Simulation summary

orthorhombic RaAl2Po4 (space group Cccm) by r2SCAN+rVV10 => theoretical density 6.76 g/cm³, E_hull (compound itself excluded from the hull) -52 meV per atom, atomization energy per atom 3.47 eV/atom